First-principles data

## α-Al2O3 (R-3c), Ir on Al's site, charge +1, spin 1/2, about C3 symmetry, nucleus: Ir with 6 O at 1.97 to 1.99 Å, part of the defect and with the most spin
HSE06 results
remark: transition-metal guests' couplings missed their lab check; much of the isotropic part may be the PAW potential's error; the PAW potential made test molecules' isotropic parts too large; the orbital term is left out, and may be large; the isotropic part lacks core polarization; in a test radical the isotropic part was over 25% off the all-electron value
smallest-magnitude principal component of the Ir-193 HFC tensor: -30.3 MHz
intermediate-magnitude principal value of the ¹⁹³Ir hyperfine tensor: -98.5 MHz
principal ¹⁹³Ir hyperfine coupling constant (largest in magnitude): -98.5 MHz